{"compound": "monoclinic CsNa₃S₂", "space_group": "C2/m", "method": "PBE+D4", "electron effective mass m* [m_0]": 0.31}
{"compound": "hexagonal MoWSe₂Te₂", "space_group": "P-6m2", "method": "DFT-PBE", "electron effective mass m* [m_0]": 0.71}
{"compound": "Pb4S2SeTe", "space_group": "Pmm2", "method": "DFT-PBEsol", "remark": "doubtful: the gap is so narrow that the bands may be inverted", "electron effective mass m* [m_0]": 0.18}
{"compound": "monoclinic GeSi₅N₈", "space_group": "Pm", "system": "(001) in-plane biaxial strain of -4.5%, no out-of-plane cell relaxation", "method": "DFT-PBE", "electron effective mass m* [m_0]": 0.77}
{"compound": "rhombohedral Sn₇MgO₈", "space_group": "R3m", "method": "rev-vdW-DF2", "electron effective mass m* [m_0]": 0.84}
{"compound": "triclinic Re₂O₄Cl₅", "space_group": "P1", "system": "biaxial ε∥ = +0.75%, (001) plane", "method": "DFT-PBEsol", "remark": "doubtful", "electron effective mass m* [m_0]": 3.82}
{"compound": "orthorhombic ZrMoO₅", "space_group": "Pmn2₁", "method": "DFT-PBEsol", "electron effective mass m* [m_0]": 1.04}
{"compound": "monoclinic CuAu₂TeS₃I", "space_group": "Cm", "method": "WC", "electron effective mass m* [m_0]": 0.55}